When CrCuHfS4 in P2 is calculated with r2SCAN meta-GGA, the largest spin moment within a sphere is 2.78 μB.
We ran r2SCAN meta-GGA on O7Sr3Tc2 in I4/mmm and found that its largest spin moment within a sphere is 1.47 μB.